First-principles data

Compound & Space group & Theory & Remark & Result \\
\hline
CaS2C2O6Br6 & #148 & SOGGA & - & electron effective mass 1.11 m_e \\
Bi3MnFeSb3O14 & #166 & r2SCAN & not the ground state & magnetic moment 0.41 μB/atom \\